First-principles data

LaTa4Ge2 in Cmmm
functional: r²SCAN
electronic density of states N(EF) with SO coupling: 0.62 per eV per atom